First-principles data

Calculations on GeSi3O8 (C2) (ε = +2.4% along [010], all other strain components zero) with GLLB-SC yield a calculated direct band gap of 8.266 eV. With HSE06@PBE, we obtain for a nanosheet of HfZrS2Se2 (ε_biax = +3% in plane) a calculated direct band gap of 2.025 eV. With DFT-PBE, we obtain for Cs6OCl4 (R-3c) (+2% biaxial strain in (0001), no Poisson relaxation) a calculated direct band gap of 1.914 eV. Calculations on KGe3P3 (Pmc21) with HSE06@PBE yield a calculated direct band gap of 2.056 eV.